DFT results

According to rev-vdW-DF2//r²SCAN+rVV10, NH adsorbate on a hydroxylated α-Al2O3(0001) surface with a bridging OH coverage of 15.3 per nm² (coverage 0.73 per nm², reacted: NH2 (with H from the surface, on O)) (remark: not checked against measurements; other products may be lower) has an adsorption energy of the reacted state relative to the gas-phase molecule (negative if exothermic) of -2.34 eV.